Calculations on an isolated sheet of monoclinic BiSbSeTe2 in C2/m, monoclinic (1L) with HSE06@PBE yield a calculated electronic band gap of 1.17 eV. Calculations on WZ aluminum arsenide with DFT (LDA) (remark: doubtful: it includes the strain energy of another functional's geometry) yield a formation energy from the elements of -0.49 eV atom⁻¹. In experiments on AlAs (F-43m), the formation enthalpy is -28 kcal/mol, or -0.607 eV/atom. With SevenNet-0 (machine-learned potential), we obtain for As on the Si site (site 2 of 3) in rhombohedral CSi7 in R3, rhombohedral (1/28 substitution) an energy of substitution of 0.20 eV. Calculations on Ga on the Si site in orthorhombic zirconium disilicide (ZrSi2) in Fddd, orthorhombic (1/24 substitution) with DFT-PBE yield an average DOS within approximately ±0.4 eV of the Fermi level of 0.382 states/eV per atom. With rSCAN, we obtain for P on the C site in hexagonal Ta2W3CN4 in P-6m2, hexagonal (1/4 substitution) an average DOS within approximately ±0.4 eV of the Fermi level of 0.346 states/eV per atom. With PBE+D3(BJ), we obtain for P on the S site in trigonal Pt2STe2Se in P3m1, trigonal (1/4 substitution) an energy of substitution of 0.31 eV. Calculations on the rhombohedral AgScS2(11-20) surface in R3m, rhombohedral (3.8 Å thick film) with DFT-PBE yield an IP of 5.86 eV. With DFT (LDA), we obtain for the anticotunnite sodium sulfide(010) surface (6.5 Å thick film) (remark: doubtful: it includes the strain energy of another functional's geometry) a γ_surf of 0.57 J/m^2. With DFT (LDA), we obtain for the TiP-type zirconium monoarsenide(11-20) surface (3.8 Å thick film) (remark: doubtful: it includes the strain energy of another functional's geometry) a γ_surf of 1.38 J/m^2. With DFT-PBEsol, we obtain for a neutral vacancy on the Zn sublattice (site 1 of 2) in hexagonal CdZn2Se3 in P6_3mc, hexagonal (48 atoms/cell) a mean outward displacement of first-shell atoms from the defect site of -0.129 angstrom and a greatest distance moved by any host atom of 0.341 angstrom. Calculations on a (10-11) film of LiNbO3 (about 9 Å thick) with DFT (LDA) yield a calculated min. direct gap of 3.609 eV. Calculations on N substituting for C (site 4 of 4) in Sn2Si3C4Ge in Cm (1 in 12) with DFT-r2SCAN yield an energy of substitution of -0.22 eV.